## (0001) surface of ruthenium covered with adsorbed ethylbenzene, 1.02 nm² cell, PhEt: ethylbenzene
r2SCAN+rVV10//rev-vdW-DF2 results
remark: not checked against measurements; a forced packing, past saturation
E_ads per adsorbate at 3.9 nm⁻² (average, negative = bound): -0.86 eV